According to r2SCAN, Fe$_2$Pt (Fd$\bar{3}$m) has a states at the Fermi level of 0.47 per eV per atom. According to r²SCAN+U, Ca$_3$Fe$_4$Mo$_6$O$_{24}$ (P$\bar{1}$) has an electrons per atom (filled shells, Fe 3d) of 6.1, a band centre from the valence band top (filled shells, Fe 3d) of -3.83 eV, an electrons per atom (filled shells, Mo 4d) of 3.5, a band centre from the valence band top (filled shells, Mo 4d) of -6.13 eV, an electrons per atom (filled shells, O 2p) of 4.9 and a band centre from the valence band top (filled shells, O 2p) of -4.74 eV.